First-principles data

Task: estimate the r²SCAN with HSE06 band edges result for As on Si's site in coesite (SiO2) (C2/c) (site 8f at 0.22 0.41 0.46).
Answer: ZPL (h⁺ capture at q = 0) 4.27 eV, reorganization energy for hole capture by the q = 0 defect 2.50 eV, average phonon energy for hole capture in charge state 0 65 meV, lower bound to the Huang-Rhys S factor for hole capture at a centre in charge state 0 38.7, classical NMP hole-capture barrier (initial charge state 0) 0.31 eV and vertical emission energy for radiative hole capture by the 0 state 1.76 eV

Q: What does r2SCAN meta-GGA give for orthorhombic Y-Pd-Au compound Y$_{4}$PdAu$_{3}$(001) (Pmm2, #25) (terminated by Y over Au and Au)?
A: The workfunction is 3.30 eV.